Calculated properties

DD-PBE0 on HSE06 geometries predicts that a pair made of N substituting for O and Si substituting for La in hexagonal La$_2$O$_3$ (charge +1, spin 1/2, on the O site with 6 La at a mean 2.73 Å, about Cs symmetry, nucleus: O with 4 La at 2.33 to 2.41 Å, 3.0 Å from the atom with the most spin, mean of 2 alike) (remark: this charge is never the stable one) has an isotropic ¹⁷O hyperfine constant A$_{iso}$ of -0.15 MHz, a ¹⁷O anisotropic HFCC A$_{aniso}$ (A∥ = A$_{iso}$ + 2A_aniso) of -0.89 MHz, a ¹⁷O NQCC of 0.29 MHz and a spin density integrated over the atom's Voronoi cell of 0.004 electrons.

rev-vdW-DF2 predicts that an ordered monolayer of the sulfonic acid C10H5F17O3S (R-SO3H → RSO3* + H*, R = 1H,1H,2H,2H-perfluorodecyl, H* on a surface anion) on bare anatase TiO2(101) (3.45 molecules per nm², 2 per cell) (remark: this kind of calculation missed its lab check) has a film thickness from the topmost atom of the uncoated substrate to the topmost atom of the monolayer, ignoring hydrogen of 14.8 angstrom.

binary-encounter-Bethe (BEB) theory on G0W0 levels//ωB97X-D3(BJ) predicts that gaseous HfF4(AsH3) (name: (arsine)tetrafluorohafnium) (remark: not checked against measurements) has a maximum total EI cross section of 12.8 Å² and a peak position of the electron-impact ionization cross section of 96 eV.

ωB97M-V/C-PCM//B3LYP-D4 predicts that HF$_2$⁻-mediated Si–O bond scission in the SiO$_2$ model cluster SiF$_3$-OSiH$_3$ in water (1 extra explicit water, etchant concentration 1 mol dm⁻³, secondary associative pathway (the lowest path found is another)) (remark: this method missed its lab check; rough, as a constrained structure stands in for a saddle; with so few waters the barrier may be far off) has an effective activation Gibbs energy at 25 °C (maximum rise above the lowest preceding minimum, reactants included) of 49.2 kJ mol⁻¹.

GGA-PBEsol gives Mg/Nb co-substituted HfO$_2$ (monoclinic, P21/c) with cation fractions of 3.12% and 6.25%, respectively (zero stress, one Hf$_{29}$Nb$_2$MgO$_{64}$ special quasirandom structure (SQS)) a one third of the trace of the static dielectric tensor at fixed strain of 19.2, a lowest principal clamped static permittivity ε^S of 15.6, a median principal value of the static relative permittivity tensor, constant strain of 20.0 and a largest principal static dielectric constant at fixed strain of 22.1.

HSE06 band edges on the r2SCAN+rVV10 line-up predicts that a polar Pca2_1 Hf$_{0.5}$Zr$_{0.5}$O$_2$(001) slab between the Ta faces of two TaN(111) electrodes shorted together (8 cation planes thick, ordered alloy, rock-salt TaN strained to fit the film, abrupt single-domain model, polarization counted from cubic fluorite, with 1/2 O added and 1/2 H added for each outermost cation at its top interface, polarized toward the top interface) (remark: this method missed its lab check; an electrode reconstructed) has a conduction-band offset from the electrode Fermi level (P away from the interface) of 1.42 eV, a Schottky barrier for electrons Φ$_{Bn}$ (P toward the contact) of 1.74 eV, a hole injection barrier at the electrode from which the polarization points away of 4.35 eV and an E$_F$ − E$_V$ at the interface that the polarisation points towards of 4.02 eV.

r²SCAN predicts that an O atom (bonded to 4 In; 2.99 Å from the defect) at an O vacancy with one H 3.5 Å away (charge -1; as H on metal; the missing O was bonded to 2 In and 1 Ga; the metals nearest to the vacant site are In at 1.7 Å, In at 1.8 Å, In at 2.1 Å, In at 3.0 Å and In at 3.6 Å) in amorphous In-Ga-Zn-O (In:Ga:Zn = 4:1:1) (remark: such values missed their lab check; a learned potential made the glass; it may ionize in a larger cell; metals trap two of the electrons, and in HSE06 such forms are almost never as stable as charge +1) has a C_Q (e²qQ/h) of ¹⁷O of 2.11 MHz and a quadrupolar asymmetry parameter η$_Q$ of 0.76.

LAK on r2SCAN geometries predicts that an O atom (bonded to 1 Ga and 2 Zn; 2.93 Å from the defect) at an O vacancy with one H 3.1 Å away (charge -1; as H on metal; the missing O was bonded to 2 Ga and 1 Zn; the metals nearest to the vacant site are In at 1.8 Å, Zn at 2.1 Å, Ga at 2.7 Å, In at 3.0 Å and Ga at 3.1 Å) in amorphous In-Ga-Zn-O (In:Ga:Zn = 1:1:2) (remark: such values missed their lab check; a learned potential made the glass; it may ionize in a larger cell; metals trap two of the electrons, and in HSE06 such forms are almost never as stable as charge +1; the sign means little, as η is near 1) has a C_Q (e²qQ/h) of ¹⁷O of -3.98 MHz.

r2SCAN+rVV10 predicts that the reaction Si-O + H2S → Si-SH + H-O of one molecule with one Si-O bond in a-SiOC (9 at.% C, H-free, Si$_{42}$C$_{10}$O$_{64}$ supercell) (TS, one typical site with d(Si–O) = 1.67 Å and ∠Si–O–Si = 131° before reaction, attacked Si bound to 3 O + 1 C, leaving O to 2 Si) (remark: the glass is a bond-switching model; other bonds change too; the highest of 2 saddles) has a partial charge of the attacked silicon from Bader analysis of 2.99 e, a net Bader charge on the departing O of -1.52 e, a Bader charge on the S atom of the molecule of -0.55 e and a partial charge (Bader) on the transferred H of 0.68 e.

GGA-PBEsol gives the band of the Hf-Cl stretch of Cl bonded to Hf (2 modes per cell) at the reacting site after the step O-HfCl3* + tBuOH → O-HfCl2(OtBu)* + HCl (earlier: HfCl4 binds at O-H and loses Cl as HCl) on α-cristobalite SiO$_2$(101) with a single-silanol density of 4.9 nm⁻² (cell area 1.6 nm²) (remark: not checked against measurements; the product may have lower forms; less sure, as it couples to atoms that were held) an infrared band strength per cell for out-of-plane polarisation of 27 km/mol.

B3LYP-D4/C-PCM gives the second saddle point on the aqueous H$_2$O$_2$ cleavage path of the W-O bond of WO$_2$(OH)-OWO$_2$OH (cluster model of WO$_3$) with the H$_2$O$_2$ O-O bond unbroken (3 further explicit waters, etchant at 1 mol/L, a path on which the metal first binds the new group; at this point: H transfer) a length of the W–O bond to the leaving group of 1.971 angstrom and a magnitude of the imaginary wavenumber of 406 1/cm.

HISS predicts that Te substituting for O in sapphire (Al$_2$O$_3$) (μ$_{tot}$(q = +3) = 1 μB, μ$_{tot}$(q = +2) = 0 μB, q = +3 in a metastable atomic configuration) (remark: one charge is never the lowest (negative U); such values missed their lab check) has an emission bandwidth at 0 K for electron capture by a center of charge +3 of 0.72 eV and an emission bandwidth at 0 K for hole capture by a center of charge +2 of 0.64 eV.

HSE06 ΔSCF on r2SCAN geometries predicts that a Ga atom (with a share of the trapped electrons; neighbours O at 1.84, 1.92 and 1.98 Å; nearest metal Ga at 2.40 Å; 1.66 Å from the defect) at an O vacancy holding one H (charge -1; as H on metal; the missing O was bonded to 3 Ga; nearest metals Ga at 1.6 Å, Ga at 1.7 Å, Ga at 2.1 Å, Ga at 3.2 Å and Ga at 3.6 Å) in amorphous ternary oxide containing gallium and zinc in a mole ratio of 5 to 1 (remark: not checked against measurements; a learned potential made the glass; metals trap two of the electrons; without the cell's charged background, about 0.2 eV higher per unit of positive charge) has a Ga 2p core-level shift (CLS) from the mean Ga binding energy in the pristine film of -0.26 eV.

r2SCAN+rVV10 gives zb-GaN:Mg,Ge with Mg on 25% and Ge on 25% of cation sites (zero stress, one Ga$_{24}$Mg$_{12}$Ge$_{12}$N$_{48}$ special quasirandom structure (SQS)) an effective CN of Ga of 3.9, an average bond length of Ga of 1.945 angstrom, an effective CN of Ge of 3.9, an average bond length of Ge of 1.877 angstrom, an effective CN of Mg of 3.9 and an average bond length of Mg of 2.035 angstrom.

ωB97M-V/SMD//B3LYP-D4 with 12 explicit outer waters predicts that the aqueous half-reaction [VOF(OH)2] + 2 H2O + H⁺ + e⁻ ⇌ [VOF(OH)(H2O)3] (remark: the method's mean absolute error on like measurements is 0.19 V; a species often fell apart among outer waters; a structure keeps a stray imaginary mode) has an E°_red (vs. SHE) of 1.13 V.

r2SCAN-D4//ωB97X-D3(BJ) gives the pre-reactive complex for gas-phase ligand exchange between Sc(C$_2$H$_5$)Br$_2$ and Zn(C$_2$H$_5$)$_2$ to form Sc(C$_2$H$_5$)$_2$Br and Zn(C$_2$H$_5$)Br (multiplicity = 1) (remark: not checked against measurements) a 298 K enthalpy referenced to the isolated reactants of -128.8 kJ mol⁻¹.

rev-vdW-DF2 gives Re5 cluster adsorbed on monolayer MoTe$_2$ (lowest total energy among the structures sampled, no cluster-surface reaction) (remark: the same calculation in r2SCAN+rVV10 missed its lab check; an atom lies within the surface; includes the cost of raising sunken adatoms to the surface; rests on an intact structure that is metastable against reacting with the surface) an E$_b$/n relative to isolated adatoms (positive = attractive) of -0.08 eV and an adatom detachment energy (one atom, final state an isolated adatom) of 1.14 eV.

harmonic transition-state theory on optB88-vdW//rev-vdW-DF2 predicts that *CH$_3$CH$_2$I → *C$_2$H$_5$ + *I on Ir(111) predosed with chlorine to 7.8 atoms nm⁻² (surface cell area 1.03 nm²) (remark: the same calculation in rev-vdW-DF2 missed its lab check on clean surfaces' barriers; the barrier may be too high, as the path starts above the reactants' lowest state; the layer rearranges into a higher form than its reference, and a lower one may exist; the search may have missed a lower arrangement of the layer; a lower path, on which other bonds change too, may exist) has a log10 of the forward rate constant in s⁻¹ at 200 °C of -4.4, a log10 of the forward rate constant in s⁻¹ at 300 °C of -1.3, a log10 of the forward rate constant in s⁻¹ at 400 °C of 0.8 and a log10 of the reactive uptake coefficient at 300 °C, excluding site blocking by the layer of -13.9.

harmonic transition-state theory on rev-vdW-DF2 predicts that the reaction CH2CHCHC* → CHCHCHC* + H* on Si-terminated HfSi(210) (axes b < c < a) (remark: this method missed its lab check on barriers) has a log10 of the forward rate constant in s⁻¹ at 200 °C of 4.0, a log10 of the forward rate constant in s⁻¹ at 300 °C of 5.6, a log10 of the forward rate constant in s⁻¹ at 400 °C of 6.7 and a log10 of the reverse rate constant in s⁻¹ at 300 °C, per site at unit coverages of 4.4.

PBEsol on HSE06 geometries predicts that a pair made of Ga substituting for Hf and Ti substituting for Hf in ZrHfO$_4$ (Pc) (polar orthorhombic phase, Hf and Zr in alternate (001) planes, charge 0, spin 1/2, about C1 symmetry, nucleus: Hf with 7 O at 2.10 to 2.28 Å, 3.5 Å from the atom with the most spin) (remark: hardly checked against measurements for such a metal; a lower, rearranged state exists; the isotropic part lacks core polarization) has a Hf-177 isotropic HFCC of -13.2 MHz and a ¹⁷⁷Hf anisotropic hyperfine parameter b (A∥ = a + 2b) of 0.29 MHz.

r2SCAN+rVV10 predicts that the etch step (*Ge)2(*SiH)Ge• + COF2(g) → (*Ge)2(*SiH)GeF + COF(g) (the dangling bond taking F from COF2) on Si0.5Ge0.5(100)-(2×1), with one H on each dimer atom (1.22 nm² cell) (remark: its k-points omit Γ, so the gap may be too wide; one random arrangement of the alloy) has a pre-reaction highest occupied energy level of the slab with respect to vacuum of -5.01 eV, a slab conduction band minimum (CBM) including surface states, relative to vacuum, before reaction of -4.12 eV and a top of the slab's occupied states relative to vacuum at the end of the step, with any evolved gas removed of -5.38 eV.

ωB97M-V on a saddle from the learned potential OrbMol-v2 gives gas-phase HF activation by Ru(C$_6$H$_6$) through oxidative addition to yield RuH(C$_6$H$_6$)F (remark: not checked against measurements; DFT didn't confirm this saddle) a singlet TS electronic energy with respect to the isolated reactants of 45.3 kJ mol⁻¹.

HSE06 + transition-state theory with a kT/h prefactor gives an O vacancy near the interface of Al2O3 on 4H-SiC(0001) (0.5 Å into the amorphous Al2O3 from interface 2, the C face, (000-1), of 4H-SiC against Al2O3, total charge +1, reaction: H in the O vacancy → the vacancy + H on a nearby anion) (remark: one path at one site in one model; the reactants have a lower arrangement; not checked against measurements) an order of magnitude, log10(k/s⁻¹), of the forward rate with zero-point vibrational energy correction at 125 °C of -15.3 and an order of magnitude, log10(k/s⁻¹), of the forward rate with zero-point vibrational energy correction at 400 °C of -3.6.

GGA-PBEsol gives substitutional P–V_Ni pair diffusion along the Σ3 (112)[1$\bar{1}$0] symmetric tilt grain boundary in CsCl-type NiAl (remark: not checked against measurements; a path might leave an antisite behind; a lower path may exist) a migration energy along [11$\bar{1}$] of 2.62 eV.

HSE06-D3(BJ)//r2SCAN+rVV10 predicts that the reaction SnCl4(g) → SnCl3* + Cl* (dissociative adsorption) at the two atoms of one dimer (bare Ge and bare Ge) on otherwise Cl-covered Ge(001) with a (2×1) reconstruction (2.56 nm² surface cell) (remark: r2SCAN+rVV10 missed its lab check on barriers) has a forward reaction barrier from the adsorbed state of 0.15 eV, an apparent activation energy (TS relative to the separated reactants) of -0.72 eV, a reverse barrier from an intermediate of 1.45 eV and an overall energy barrier (largest rise from any state to a later one) of 0.15 eV.

r2SCAN with semicore states predicts that an In atom (bonded to 6 O at 2.09 to 2.38 Å) (the lower in coupling of 2 such) in amorphous ternary oxide containing indium and gallium in a mole ratio of 3 to 1 (defect-free quenched configuration #8) (remark: such values missed their lab check, which had only other elements; a learned potential made the glass) has a quadrupole coupling constant C_Q of ¹¹⁵In of -228 MHz.

BEEF-vdW on rev-vdW-DF2 geometries gives an ordered monolayer of the carboxylic acid C12H22O2 (R-COOH → RCOO* + ½ H2, R = undec-10-enyl) on Ru(0001) (clean surface) (remark: not checked against measurements; a small difference, which magnifies errors) a reaction energy per additional molecule as coverage goes from 3.97 to 4.54 nm⁻² (negative if favourable) of -0.9 eV and a reaction energy per additional molecule as coverage goes from 4.54 to 5.29 nm⁻² (negative if favourable) of -2.3 eV.

RPBE ΔSCF on r2SCAN+rVV10 geometries predicts that an N atom (in C4H13N2Si; bonded to 2 C and Si) of the adsorbed product of the step SiH(NMe2)3 → SiH(NMe2)2* + NMe2* on clean (100) surface of TiN (coverage = 0.86/nm2) (remark: not checked against measurements; the program warned about the relaxation's electronic state; the product may have lower forms; the hole is probably overscreened in this small cell) has a ΔBE(N 1s) vs. N bonded to 2 C and Si in SiH(NMe2)3(g) (adsorbate-free surface work function added) of -2.05 eV.

r²SCAN gives a Ga atom (bonded to 5 O; 3.76 Å from the defect) at an O vacancy (charge +2; the missing O was bonded to 2 Ga and 1 Zn; nearest metals Ga at 2.0 Å, Ga at 2.3 Å, Ga at 2.6 Å, Zn at 2.7 Å and In at 3.4 Å) in amorphous In-Ga-Zn-O (In:Ga:Zn = 1:4:1) (remark: not checked against measurements; a learned potential made the glass; includes a lasting rearrangement of the glass; without the cell's charged background, about 0.2 eV higher per unit of positive charge; with the core hole its sign may differ) an initial-state contribution to the Ga 1s binding energy shift from the average over Ga atoms in the defect-free film of 0.21 eV and an initial-state ΔBE(Ga 1s) vs. the same atom without the defect of 0.16 eV.

G0W0@ωB97X-D3(BJ)//ωB97X-D3(BJ) gives gaseous Mo(CO)5(PMe3) (name: pentacarbonyl(trimethylphosphine)molybdenum) (remark: not checked against measurements) an ionization energy of occupied level 13, counted from the highest, degenerate levels grouped of 15.6 eV, an ionization energy of occupied level 14, counted from the highest, degenerate levels grouped of 16.0 eV, an ionization energy of occupied level 15, counted from the highest, degenerate levels grouped of 18.2 eV, an ionization energy of occupied level 16, counted from the highest, degenerate levels grouped of 18.3 eV, an ionization energy of occupied level 17, counted from the highest, degenerate levels grouped of 18.4 eV and an ionization energy of occupied level 18, counted from the highest, degenerate levels grouped of 18.8 eV.

r²SCAN predicts that an O atom (bonded to 1 In, 1 Ga and 3 Zn; to 1 In, 1 Ga and 2 Zn without the defect; 3.49 Å from the defect) at interstitial H (charge +1; as a hydroxyl; nearest metals Zn at 2.4 Å, Zn at 2.4 Å, Zn at 2.5 Å, Zn at 2.7 Å and In at 2.7 Å) in amorphous In-Ga-Zn-O (In:Ga:Zn = 1:1:4) (remark: such values missed their lab check; a learned potential made the glass) has a C_Q (e²qQ/h) of ¹⁷O of 1.55 MHz and a quadrupolar asymmetry parameter η$_Q$ of 0.70.

r²SCAN predicts that a pair made of O substituting for As and an Al vacancy in AlAs (charge 0, C3v symmetry, local vibrational mode: the highest of 5, 2-fold degenerate) (remark: the ground state's spin is unsure) has an isotopic shift in harmonic frequency when the defect's ¹⁶O is replaced by ¹⁸O of -19.8 1/cm.